DFT results

According to PET-OMat-S (machine-learned potential), Pb5CdSn2Te8 in Cm (remark: without LO-TO splitting) has a highest optical phonon frequency at Γ of 126 cm⁻¹.
According to SevenNet-0+D3(BJ) (machine-learned potential), LiHg2TlS4 in I-42m (remark: without LO-TO splitting) has a highest optical phonon frequency at Γ of 358 cm⁻¹.
According to PBEsol+D3(BJ), PbBa<sub>2</sub>S<sub>3</sub> in P-3m1, #164 (remark: without LO-TO splitting) has a highest optical phonon frequency at Γ of 247 cm⁻¹.
According to rVV10, Pt3Ni4Cu in I4/mmm (remark: without LO-TO splitting) has a highest optical phonon frequency at Γ of 234 cm⁻¹.
At the EAM (force field) level, AgAu<sub>6</sub>Fe<sub>2</sub> in C2/m, #12 (remark: without LO-TO splitting) shows a highest optical phonon frequency at Γ of 184 cm⁻¹.
According to r2SCAN, VSrF<sub>6</sub> in Fm-3m, #225 (remark: without LO-TO splitting) has a highest optical phonon frequency at Γ of 658 cm⁻¹.
At the PET-OMAD-S (machine-learned potential) level, In6N4PAs in P3m1 (remark: without LO-TO splitting) shows a highest optical phonon frequency at Γ of 535 cm⁻¹.
According to PET-OMAD-S (machine-learned potential), Pt7Pb in Fm-3m (remark: without LO-TO splitting) has a highest optical phonon frequency at Γ of 179 cm⁻¹.
According to PET-OMat-S (machine-learned potential), In<sub>4</sub>SbAs<sub>3</sub>Si<sub>4</sub>S<sub>4</sub> in R3m, #160 (remark: without LO-TO splitting) has a highest optical phonon frequency at Γ of 314 cm⁻¹.
According to SevenNet-0 (machine-learned potential), CoGe<sub>4</sub> in P3<sub>1</sub>21, #152 (remark: without LO-TO splitting) has a highest optical phonon frequency at Γ of 225 cm⁻¹.
According to PET-MAD-S 1.6 (machine-learned potential), PdNb<sub>2</sub>S<sub>4</sub> in C2/m, #12 (remark: without LO-TO splitting) has a highest optical phonon frequency at Γ of 373 cm⁻¹.
At the MACE-MPA-0 (machine-learned potential) level, Cd3PbS2Te2 in R3m (remark: without LO-TO splitting) shows a highest optical phonon frequency at Γ of 219 cm⁻¹.
According to PET-OMat-S (machine-learned potential), Ta<sub>3</sub>GeN in Cmcm, #63 (remark: without LO-TO splitting) has a highest optical phonon frequency at Γ of 648 cm⁻¹.
According to rVV10, C<sub>18</sub>H<sub>8</sub>B<sub>2</sub>N<sub>4</sub>O<sub>4</sub> in P-1, #2 (under 3 GPa) (remark: without LO-TO splitting) has a highest optical phonon frequency at Γ of 3225 cm⁻¹.
At the rVV10 level, RuF2Cl2 in #65 (remark: not the ground state; without LO-TO splitting) shows a highest optical phonon frequency at Γ of 610 cm⁻¹.
According to SG4, Ti<sub>3</sub>Ge in Pm-3n, #223 (remark: without LO-TO splitting) has a highest optical phonon frequency at Γ of 340 cm⁻¹.
According to PBEsol, AlCuMg<sub>2</sub>Te<sub>4</sub> in I-42m, #121 (remark: without LO-TO splitting) has a highest optical phonon frequency at Γ of 300 cm⁻¹.
At the MACE-MPA-0 (machine-learned potential) level, InGa4N5 in Cm (remark: without LO-TO splitting) shows a highest optical phonon frequency at Γ of 662 cm⁻¹.
At the SevenNet-l3i5 (machine-learned potential) level, Mn<sub>2</sub>FeS<sub>4</sub> in C2/m, #12 (remark: without LO-TO splitting) shows a highest optical phonon frequency at Γ of 450 cm⁻¹.
At the PBEsol level, HgAu<sub>2</sub>SiS<sub>2</sub>Se<sub>2</sub> in Fmm2, #42 (remark: without LO-TO splitting) shows a highest optical phonon frequency at Γ of 453 cm⁻¹.
According to EAM (force field), PtCu6 in R-3 (remark: without LO-TO splitting) has a highest optical phonon frequency at Γ of 267 cm⁻¹.
At the PBEsol level, Cr<sub>5</sub>Sc in C2/m, #12 (remark: without LO-TO splitting) shows a highest optical phonon frequency at Γ of 355 cm⁻¹.
At the PET-OMat-S (machine-learned potential) level, TlFe<sub>6</sub>Ge in P4/mmm, #123 (remark: without LO-TO splitting) shows a highest optical phonon frequency at Γ of 256 cm⁻¹.
According to MACE-MPA-0 (machine-learned potential), CdBi2O6 in C2/m (remark: without LO-TO splitting) has a highest optical phonon frequency at Γ of 496 cm⁻¹.